BeZn$_3$S$_4$ (beryllium zinc sulfide) [P$\bar{4}$m2] by r2SCAN+D4 => mean atomic volume 18.0 Å^3/atom
GaAl$_4$PAs$_4$ [Imm2], external pressure of 3 GPa by DD-RSH-CAM => theoretical minimum direct band gap 2.383 eV
ordered Ta$_{2.5}$Nb$_{0.5}$Si$_2$ [P4/m] by HSE06 hybrid DFT => mean atomic volume 15.6 Å^3/atom
Sr$_2$Ir$_2$AlSi (strontium iridium aluminum silicide) [P4mm] by MACE-MPA-0 (machine-learned potential) => mean atomic volume 24.2 Å^3/atom
YScO$_2$S [P4mm] by DFT (PBEsol) => single-crystal elastic constant C13 70.55 GPa, single-crystal elastic constant C33 151.8 GPa, single-crystal elastic constant C44 14.53 GPa, VRH Poisson's ratio 0.348, polycrystalline longitudinal sound velocity 6.250 km/s, v$_t$ (polycrystal) 3.019 km/s
Co$_2$Ni$_4$In$_2$BC [I4/mmm], cell parameters taken from Ir$_2$Ni$_4$In$_2$BC by optB86b-vdW => electronic DOS in a window of about ±0.2 eV centered on the Fermi energy 0.629 states/eV per atom, spin polarisation near the Fermi level -14.06 %, highest spin moment of any atom 0.819 Bohr magnetons
K2NiF4-type Rb$_2$ZnF$_4$ by HSE06+BSE => binding energy of the first direct exciton 1.863 eV, energy of the first bright exciton 6.662 eV, n(589 nm) with excitonic effects 1.551
BeCdSn2Bi4 [I-4] by r2SCAN meta-GGA => formation energy 0.12 eV/atom
Ca$_5$SeS$_3$Te [Cm], cell parameters taken from Sr$_5$SeS$_3$Te by WC => theoretical band gap E$_g$ 2.25 eV
KCuAgBiCl$_6$ [R3] by r2SCAN meta-GGA (remark: doubtful) => harmonic average of the effective mass of holes over crystal directions 3.945 m_0
Hf4ZrRh [P4/mmm] by HISS => mean atomic volume 21.0 Å^3/atom
RuC2 [Immm] by HSE06 hybrid DFT => electronic DOS in a window of about ±0.4 eV centered on the Fermi energy 0.120 states/eV per atom, shear modulus (VRH average) 189.0 GPa, modulus of elasticity (Hill average) 463.6 GPa, highest Γ-point phonon frequency of the simulation cell 1409 1/cm, VRH Poisson's ratio 0.227, polycrystalline longitudinal sound velocity 8.364 km/s
LiY$_2$AuO$_2$Te$_2$ [P$\bar{4}$m2], under uniaxial strain of +2.4% in the [100] direction by HISS => mean atomic volume 19.9 Å^3/atom
BaCuInSi2 [I-4m2], on the lattice of BaCuAlSi2 by HISS => electronic DOS in a window of about ±0.2 eV centered on the Fermi energy 0.132 states/eV per atom
Ga$_2$PN [Cm] by r2SCAN meta-GGA => mean atomic volume 15.5 Å^3/atom
Ca2Rh3Ni [R-3m] by r2SCAN+rVV10 => formation energy -0.38 eV/atom